Computed values

crystal & system & theory & remark & result \\
\hline
clean copper (111) surface & reaction Hf(NMe2)4 → Hf(NMe2)3* + NMe2* (Hf(NMe2)4 = tetrakis(dimethylamido)hafnium) at a full inhibitor layer of butyltrihydroxysilane (bound by Si(nBu)(OH)3 → SiC4H11O3* + ½ H2; 5.4 per nm²), 1.48 nm² supercell, gas pressure 10 Pa & transition-state theory on r²SCAN+rVV10 & not checked against measurements; a surface atom is drawn up, over an unknown barrier; from a constrained structure, not a true saddle; its electronic state is in doubt; the final products' energy is unknown; the reference layer relaxed to a lower form; with estimated vibrations & lg(r$_{net}$ / s⁻¹) per site, competing pathways excluded, T = 150 °C -47.1; lg(r$_{net}$ / s⁻¹) per site, competing pathways excluded, T = 250 °C -39.1; lg(r$_{net}$ / s⁻¹) per site, competing pathways excluded, T = 350 °C -33.7 \\
TiN(100) (clean surface) & reaction [C3H4F3S]* + MoCl5 → Cl* + [C3H4F3S]MoCl4 at a full inhibitor layer of CF3C2H4SH (bound by CF3C2H4SH → C3H4SF3* + ½ H2; 5.6 per nm²), less one molecule per cell,, 1.78 nm² supercell, gas pressure 10 Pa & transition-state theory on optB88-vdW//r²SCAN+rVV10 & not checked against measurements; from a constrained structure, not a true saddle; in the adsorbed product the ligand only bridges to the surface; other bonds change too; the top may be a constrained point on the way into the layer; with estimated vibrations & log10 of the backward rate constant (s⁻¹) at 400 °C -2.8 \\
amorphous HfO$_{2}$ film surface with an areal OH density of 6.7/nm² & reaction O-[C4H12NSi]* + Hf(NO3)4 → O-Hf(NO3)3* + [C4H12NSi]NO3 at a full inhibitor layer of bis(dimethylamino)dimethylsilane (bound by SiMe2(NMe2)2 + H* → SiC4H12N* + C2H7N; 1.7 per nm²), slab cell with a surface area of 1.19 nm² & r²SCAN+rVV10 & not checked against measurements; an unconfirmed saddle; one patch of a glass that a learned potential made & energy of the transition state with respect to the separated reactants 1.27 eV; E$_{TS}$ − E$_{IS}$, with the adsorbed state as initial state (IS) 1.91 eV \\
clean ruthenium (0001) surface & reaction C6H18NSi2* → CH2* + C5H16NSi2* at a full inhibitor layer of hexamethyldisilazane (bound by SiMe3(NHSiMe3) → Si2C6H18N* + ½ H2; 1.9 per nm²), slab cell with a surface area of 1.57 nm² & RPBE//r²SCAN+rVV10 & r2SCAN+rVV10 missed its lab check on layers' densities and losses & activation energy 0.17 eV \\
clean tungsten (110) surface & reaction Si(OH)(OtBu)3 → Si(OtBu)3* + OH* (Si(OH)(OtBu)3 = tris(tert-butoxy)(hydroxy)silane) at a full inhibitor layer of aniline (bound by aniline → C6H6N* + ½ H2; 2.7 per nm²), 1.48 nm² supercell, gas pressure 10 Pa & transition-state theory on rev-vdW-DF2//r²SCAN+rVV10 & not checked against measurements; from a constrained structure, not a true saddle; the product can fall back, so it assumes a further step that takes 1 s; with estimated vibrations & lg(r$_{net}$ / s⁻¹) per site, competing pathways excluded, T = 150 °C -13.5; lg(r$_{net}$ / s⁻¹) per site, competing pathways excluded, T = 250 °C -12.4; lg(r$_{net}$ / s⁻¹) per site, competing pathways excluded, T = 350 °C -13.0 \\
clean molybdenum (110) surface & reaction C3H8N* + H2 → NMe3 + H* at a full inhibitor layer of trimethylamine (bound by NMe3 → C3H8N* + ½ H2; 3.3 per nm²), 1.54 nm² supercell, gas pressure 10 Pa & transition-state theory on r²SCAN+rVV10 & this method missed its lab check on layers' densities and losses; the loss may only thin the layer; the saddle may be that of another motion & lg(r$_{net}$ / s⁻¹) per site, competing pathways excluded, T = 150 °C -6.9; lg(r$_{net}$ / s⁻¹) per site, competing pathways excluded, T = 250 °C -3.0; lg(r$_{net}$ / s⁻¹) per site, competing pathways excluded, T = 350 °C -0.4; lg(r$_{net}$ / s⁻¹) per site, competing pathways excluded, T = 450 °C 1.4 \\
α-cristobalite SiO2(101) with 4.9 NH2 per nm² & methoxo(methyl)bis(methylcyclopentadienyl)hafnium adsorbed, 1.63 nm² cell, gas at 10 Pa & transition-state theory on r²SCAN+rVV10 & not checked against measurements; the slab has a lower form; the surface is metastable, as it has a lower form & log10 θ$_{eq}$ of the intact molecule at 250 °C, neglecting reactions -6.3 \\
β-Si$_{3}$N$_{4}$(0001) (surface groups per nm²: 6.0 Si-H, 6.0 NH) & bis(ethylcyclopentadienyl)ruthenium adsorbed, 1.50 nm² supercell, gas pressure 10 Pa & transition-state theory on ωB97M-V//r²SCAN+rVV10 & not checked against measurements & log10 θ$_{eq}$ of the intact molecule at 250 °C, neglecting reactions -5.7 \\